K2CaMnBr6 (R-3)
functional: r2SCAN+U+rVV10
hole eff. mass (ab plane): 21 m_e
m*h,∥c: 7.2 m_e

cubic Nb3Sb2Te5 (I-43m)
functional: r2SCAN shifted to the HSE06 gap
long-wavelength index of refraction: 4.42
high-frequency dielectric constant: 19.5
refractive index at 589 nm: 5.85
photon energy at which the direct absorption coefficient reaches 1 μm⁻¹: 1.50 eV
theoretical absorption onset energy minus bandgap: 0.25 eV
photon energy at which the direct absorption coefficient reaches 10 μm⁻¹: 1.66 eV